First-principles data

Within DD-PBE0 on HSE06 geometries, a Fe substitutional on Si in β-trisilicon tetranitride (space group P63/m, #176) (charge -2, spin 2, about Cs symmetry, nucleus: N with 2 Si at 1.66 Å and 1 Fe at 1.97 Å, 1.97 Å from the atom with the most spin) is found to have an isotropic ¹⁴N hyperfine coupling a of 3.04 MHz, an axial ¹⁴N hyperfine coupling b (A∥ = a + 2b) of 0.54 MHz and a net spin on the atom (in its Voronoi cell) of 0.067 electrons.
Within r2SCAN on HSE06 geometries, a Mn substitutional on Ga in hexagonal gallium mononitride (charge -1, spin 5/2, about C3v symmetry, nucleus: N with 4 Ga at 1.95 to 1.96 Å, 3.23 Å from the atom with the most spin) (remark: in a test radical the isotropic part was over 25% off the all-electron value) is found to have an isotropic ¹⁴N hyperfine coupling a of 0.70 MHz and an axial ¹⁴N hyperfine coupling b (A∥ = a + 2b) of 0.20 MHz.